GeBi2Sb2Te7 (P3m1), I substituting for Te (site 5 of 7), 1 in 21; rev-vdW-DF2 (remark: doubtful); substitution energy: -0.09 eV
NbWS4 (P-6m2), Cl substituting for S (next to 3 W), 1 in 16; DFT-PBE (remark: doubtful: it includes the strain energy of another functional's geometry); substitution energy: 1.03 eV
Na2TaO3 (C2/m), Ca substituting for Na (site 2 of 3), 1 in 12; PET-OMat-S (machine-learned potential); substitution energy: -0.43 eV
In2Ga3As3Sb2 (P1), Ge substituting for Sb (next to 1 Ga and 3 In), 1 in 6; DFT (r2SCAN) (remark: doubtful); substitution energy: 0.55 eV
orthorhombic nickel monosilicide (#59), Zn_Ni, 1 of 16 replaced; SevenNet-0 (machine-learned potential) (remark: doubtful: it relaxed to a cell whose proportions differ from the given one's by over 8%); substitution energy: 1.69 eV
Hf4CN2 (I4/mmm), O substituting for N, 1 in 10; DFT (LDA); substitution energy: -1.60 eV
trigonal Al3In3PAs5 (#156), Ge_Al (site 2 of 3), 1 of 9 replaced; PBE+D3(BJ) (remark: doubtful: it includes the strain energy of another functional's geometry); substitution energy: 1.39 eV
boron arsenide, C_As in a sheet, 1 of 16 replaced; DFT (r2SCAN) (remark: doubtful: it includes the strain energy of another functional's geometry); substitution energy: 0.80 eV
monoclinic Sn2HfSiO8 (#12), Ge_Sn, 1 of 6 replaced; DFT-PBE; substitution energy: 0.13 eV
SnSiGe2 (P-4m2), As substituting for Ge, 1 in 16; r2SCAN+SOC (remark: doubtful: it includes the strain energy of another functional's geometry); substitution energy: 0.43 eV
tetragonal CoFe6Mn (#123), Pd_Co, 1 of 4 replaced; PET-OMat-S (machine-learned potential); substitution energy: 0.51 eV
B1 hafnium carbide, S_C, 1 of 27 replaced; PET-OMAD-S (machine-learned potential); substitution energy: -1.26 eV
trigonal Mg4AsCl5 (#157), Br_Cl (site 2 of 2), 1 of 15 replaced; DFT-PBEsol; substitution energy: 0.47 eV
rhombohedral Al2YLaO6 (#155), Zr_Y, 1 of 4 replaced; DFT (r2SCAN); substitution energy: 3.56 eV
aluminum arsenide, Zn_Al, 1 of 16 replaced; revPBE (remark: doubtful: it includes the strain energy of another functional's geometry); substitution energy: 1.17 eV
ilmenite magnesium metastannate, Sb_Mg, 1 of 8 replaced; DFT-PBEsol; substitution energy: 5.81 eV
rhombohedral ordered PbS0.5Se0.5 (#166), Te_Se, 1 of 7 replaced; SevenNet-l3i5 (machine-learned potential); substitution energy: 0.41 eV
HfSnSi2O8 (Cmm2), N substituting for O (site 4 of 4), 1 in 16; MACE-MPA-0+D3(BJ) (machine-learned potential); substitution energy: 4.82 eV
hexagonal SbNbS4 (#187), Br_S (next to 3 Sb), 1 of 16 replaced; DFT-PBE (remark: doubtful: it includes the strain energy of another functional's geometry); substitution energy: -1.08 eV
rhombohedral ordered In0.5Ga0.5Se (#160), Cd_Ga, 1 of 7 replaced; optB88-vdW (remark: doubtful: it includes the strain energy of another functional's geometry); substitution energy: 0.54 eV
α-copper indium diselenide, Cd_In, 1 of 8 replaced; PET-MAD-S 1.6 (machine-learned potential); substitution energy: 0.18 eV
tetragonal CoPdSi4 (#123), Fe_Pd, 1 of 4 replaced; LAK (remark: doubtful: it includes the strain energy of another functional's geometry); substitution energy: 0.47 eV
trigonal Sc2Ge2Te5 (#164), As_Te (next to 6 Ge), 1 of 20 replaced; r2SCAN+rVV10; substitution energy: 0.50 eV
Hf2CSn MAX phase (P63/mmc), Sb substituting for Sn, 1 in 8; DFT-PBEsol; substitution energy: 0.15 eV
monoclinic Cd2MgS2Se (#8), Cl_S (next to 3 Cd and 1 Mg), (11-20) biaxial strain ε_∥ = -2.4% (ordered-cell indexing), 1 of 8 sublattice sites; DFT-PBE (remark: doubtful: it includes the strain energy of another functional's geometry); substitution energy: 0.72 eV
orthorhombic ordered Ba0.5Sr0.5CaSn (#31), Y_Ca (site 2 of 2), 1 of 8 replaced; MACE-MPA-0 (machine-learned potential); substitution energy: 0.21 eV
trigonal ordered In0.25Ga0.75Te0.25Se0.75 (#156), Br_Te, (0001) biaxial strain ε_∥ = -0.75% (ordered-cell indexing), 1 of 4 sublattice sites; DFT (LDA) (remark: doubtful: it includes the strain energy of another functional's geometry); substitution energy: -0.29 eV
tetragonal NbTaHfC3 (#107), W_Nb, 1 of 5 replaced; MS2 (remark: doubtful: it includes the strain energy of another functional's geometry); substitution energy: 1.61 eV
gallium phosphide, Se_P, 1 of 16 replaced; WC (remark: doubtful: it includes the strain energy of another functional's geometry); substitution energy: 0.81 eV
monoclinic ordered MgS0.5Se0.5 (#12), Br_S, biaxial ε_∥ = -2.4% in (11-20) ({110} in cubic indices), 1/9 substitution; vdW-DF-cx (remark: doubtful: it includes the strain energy of another functional's geometry); substitution energy: 1.87 eV
In2GaAlO6 (P-6m2), Si substituting for Al, 1 in 4; WC (remark: doubtful: it includes the strain energy of another functional's geometry); substitution energy: 1.92 eV
orthorhombic Ti3TaSi4 (#47), W_Ta, 1 of 4 replaced; vdW-DF-C09 (remark: doubtful: it includes the strain energy of another functional's geometry); substitution energy: 0.68 eV